First-principles data

1. orthorhombic Sn₂Co₂Ge [Pmma]: r²SCAN theoretical density 7.77 g/cm^3, E_hull (compound itself excluded from the hull) 89 meV/atom, crystal binding energy relative to isolated atoms 3.92 eV/atom, electronic density of states at the Fermi level N(E_F) 0.35 per eV per atom
2. monoclinic Mo₂ScN₃ [C2/c]: r²SCAN theoretical density 7.40 g/cm^3, E_hull (compound itself excluded from the hull) 14 meV/atom, crystal binding energy relative to isolated atoms 6.02 eV/atom